At the DFT-r2SCAN level, NiIr7 (Fm-3m) shows a density ρ of 20.95 g/cc, a formation energy ΔEcp relative to the most competing phases of 19 meV per atom, an atomisation energy per atom of 6.80 eV per atom and a density of states at the Fermi level of 0.74 per eV per atom. According to r2SCAN+U, YCoB2O6 (Pbcn) (no spin) has a density ρ of 5.12 g/cc. According to DFT-r2SCAN, Pb7C2 (P2_1/m) has a density ρ of 10.31 g/cc, a formation energy ΔEcp relative to the most competing phases of 103 meV per atom, an atomisation energy per atom of 3.78 eV per atom and a density of states at the Fermi level of 0.41 per eV per atom. At the DFT-r2SCAN level, Ga2ZrO3 (P2_1/c) shows a density ρ of 5.24 g/cc, a formation energy ΔEcp relative to the most competing phases of 103 meV per atom, an atomisation energy per atom of 5.67 eV per atom and a density of states at the Fermi level of 0.05 per eV per atom. According to r2SCAN+rVV10, As2TeS2 (R-3m) has a density ρ of 4.96 g/cc, a formation energy ΔEcp relative to the most competing phases of 177 meV per atom and an atomisation energy per atom of 2.91 eV per atom. At the DFT-r2SCAN level, Ta2Mo2C3 (P4/nmm) shows a density ρ of 12.03 g/cc, an atomisation energy per atom of 7.54 eV per atom and a density of states at the Fermi level of 0.35 per eV per atom. At the DFT-r2SCAN level, Zr2BiS (R-3m) shows a density ρ of 8.06 g/cc, a formation energy ΔEcp relative to the most competing phases of 120 meV per atom, an atomisation energy per atom of 5.20 eV per atom and a density of states at the Fermi level of 0.53 per eV per atom. According to DFT-r2SCAN, Y2MoN4 (P2_1/c) has a density ρ of 5.59 g/cc, a formation energy ΔEcp relative to the most competing phases of -20 meV per atom and an atomisation energy per atom of 6.09 eV per atom.